Computed values

Within r2SCAN + spin-orbit coupling, Mg2FeNbO6 (R3) is found to have a magnetocrystalline anisotropy constant of -0.12 MJ/m³ and a magnetocrystalline anisotropy energy of -0.079 meV per magnetic atom.
Within r2SCAN + spin-orbit coupling, HfNbNi2Si4 (P4mm, #99) is found to have a magnetocrystalline anisotropy constant of -0.15 MJ/m³ and a magnetocrystalline anisotropy energy of -0.053 meV per magnetic atom.